DFT results

[hybrid DFT (HSE06)] weissbergite (TlSbS2), point defect P_S (site 4 of 4), 1 out of 16 (remark: doubtful: it includes the strain energy of another functional's geometry): substitution energy E_sub = 2.28 eV
[MACE-MPA-0 (machine-learned potential)] LaIrAuGa2 (100) (space group P4/nmm, no. 129), thickness t = 8.6 Å: specific surface energy = 0.88 J/m²
[hybrid DFT (HSE06)] SrCaAuAg, (110) film, approximately 8 Å thick: vacuum work function = 2.65 eV
[vdW-DF-cx] ordered PtTe0.375Se0.625 (space group Cm, no. 8) (remark: doubtful: it includes the strain energy of another functional's geometry): energy relative to the composition-weighted average of PtTe and PtSe in their R-3m forms = -0.268 meV atom⁻¹
[DFT-PBEsol] Mo3RuN4 (space group P-6m2), Nb substituting for Mo (site 1 of 4), 5.56% Nb (remark: doubtful: the cells may differ in a second way, such as a distortion that only some of them made, so their differences needn't come from the stated change): DOS near EF (about ±0.4 eV) = 0.539 states/eV per atom
[hybrid DFT (HSE06)] RuPt4Pd3 (space group I4/mmm), (100) surface, 7.7 Å film: calculated bandgap energy = 0.00 eV
[DFT (LDA)] Ni3Sn2Sb (100) (space group Cmcm, no. 63), thickness t = 5.9 Å (remark: doubtful: it includes the strain energy of another functional's geometry): specific surface energy = 1.45 J/m²
[DFT-PBEsol] SrZrN2 (space group Imma, no. 74): DOS near EF (about ±0.4 eV) = 0.222 states/eV per atom
[HISS] Sr2Ag2PBi (11-20) (space group P3m1, no. 156), thickness t = 4.6 Å: calculated min. direct gap = 1.271 eV
[hybrid DFT (HSE06)] CuIn2AsTe2 (space group I-4m2), neutral Cu-on-In antisite, 30-atom cell, from the pure elements (remark: doubtful: it includes the strain energy of another functional's geometry): E_form = 1.83 eV
[MACE-MPA-0 (machine-learned potential)] Ta2Nb2CrN5 (space group I4mm, no. 107) (remark: not the ground state): compression modulus = 286 GPa
[r2SCAN+D3(BJ)-ATM] Cd4Hg3Te7 (space group C2, no. 5), vanadium substituting for cadmium (site 3 of 4), 1 out of 8: total magnetic moment per cell = 2.944 μB, max. atomic spin moment ms = 2.606 μB
[hybrid DFT (HSE06)] InGa5BAs7 (space group R3m, no. 160), point defect Cd_In, 1 out of 4 (remark: doubtful): total magnetic moment per cell = 0.000 μB, max. atomic spin moment ms = 0.000 μB
[DFT (r2SCAN)] IrPt3 (space group P4/nmm), (100) surface, 4.1 Å film (remark: doubtful: it includes the strain energy of another functional's geometry): specific surface energy = 2.37 J/m²
[BEEF-vdW] TaW2S5Se (space group Cm, no. 8): DOS near EF (about ±0.4 eV) = 0.401 states/eV per atom
[PET-OMat-S+D3(BJ) (machine-learned potential)] AgZn2AlSe4 (space group Pm, no. 6): V/N = 23.7 Å³ per atom
[DFT-PBEsol] Sn2GeSi (space group Ama2), neutral Ge interstitial, 32-atom cell, from the pure elements: E_form = 1.31 eV
[DFT-PBEsol] Ni3Bi2Se2 (space group C2/m, no. 12), point defect Pd_Ni (site 1 of 3), 1 out of 12: substitution energy E_sub = -0.21 eV
[DFT-PBEsol] Ca2Pt3ZnSi4 (space group C222, no. 21), point defect Ge_Si (site 1 of 3), 1 out of 12: DOS near EF (about ±0.4 eV) = 0.389 states/eV per atom
[optB88-vdW] LaYNb2O8 (space group I-4, no. 82): V/N = 13.4 Å³ per atom
[hybrid DFT (HSE06)] KBrF6 (space group R-3m): V/N = 16.2 Å³ per atom
[PET-MAD-S 1.6 (machine-learned potential)] NbRu2Pt (space group P4/mmm, no. 123), neutral point defect V_Pt, relative to the pure elements, supercell of 32 atoms: E_form = 3.83 eV
[rev-vdW-DF2] AgAuS2 (space group P2_1/c, no. 14), neutral point defect V_S (site 1 of 2), relative to the pure elements, supercell of 32 atoms (remark: doubtful: it includes the strain energy of another functional's geometry): E_form = 1.90 eV
[DFT (r2SCAN)] NbRuGe (space group P-6m2, no. 187), neutral point defect Ru_Ge, relative to the pure elements, supercell of 36 atoms (remark: doubtful): E_form = 1.87 eV
[DFT (r2SCAN)] CoPt4Ni4 (100) (space group I4/mmm, no. 139), thickness t = 4.0 Å: specific surface energy = 2.19 J/m²
[DFT (r2SCAN)] B4Si4Ge4As3P (space group P2) (remark: doubtful: the gap is so narrow that the bands may be inverted): harmonic mean of the directional hole effective masses = 0.225 mₑ
[DFT-PBEsol] Mn2IrRhCo2Al2 (space group P-4m2, no. 115), neutral point defect Mn_Rh, relative to the pure elements, supercell of 32 atoms (remark: doubtful): E_form = 0.84 eV
[DFT-PBEsol] H3OBr, sheet (remark: doubtful): electron affinity (EA) = 2.33 eV
[PBEsol+DMFT] MnCo3 (11-20) (space group P-6m2, no. 187), thickness t = 3.7 Å: maximum long-time d-shell magnetic moment in the paramagnetic phase = 3.959 μB, largest instantaneous d-shell magnetic moment = 4.042 μB
[DFT-PBEsol] LiTlSSe (space group I2_12_12_1, no. 24): E_form = -0.62 eV atom⁻¹
[DFT (r2SCAN)] Ta2WAl (110) (space group P4/mmm, no. 123), thickness t = 4.7 Å: specific surface energy = 2.28 J/m²
[HSE12s] LaScAl2 (space group Fm-3m, no. 225): DOS near EF (about ±0.4 eV) = 0.369 states/eV per atom